Compound	Symmetry	Theory	Calculated Eg (direct) [eV]
LaTaO4	P-4m2	PBE0@PBE	5.013